Simulation summary

With r2SCAN+rVV10, we obtain for the reaction [C6H6N]* + Ru(acac)2(CO)2 → [C6H6N]Ru(acac)2(CO)* + CO (Ru(acac)2(CO)2 = bis(acetylacetonato)dicarbonylruthenium) at a full inhibitor layer of aniline (bound by aniline → C6H6N* + ½ H2; 4.5 per nm²) on clean TiN(100) surface (1.78 nm² supercell) (remark: not checked against measurements; from a constrained structure, not a true saddle) a transition-state energy (relative to the separated reactants) of 5.44 eV and an activation barrier (from the adsorbed state) of 6.07 eV. With r2SCAN+rVV10, we obtain for the reaction O-H* + Mo(MeCp)(CO)2(NO) → O-Mo(CO)2(NO)* + MeCpH (Mo(MeCp)(CO)2(NO) = dicarbonyl(methylcyclopentadienyl)(nitrosyl)molybdenum) on amorphous WO3 surface bearing 4.1 OH groups per square nanometer, a model of the native oxide on W metal (1.46 nm² supercell) (remark: not checked against measurements; one patch of a glass that a learned potential made) a reaction energy (from the separated reactants to the adsorbed products) of -0.63 eV, a reaction energy (from the separated reactants to the separated products) of 0.04 eV and a desorption energy of the gaseous product of 0.67 eV.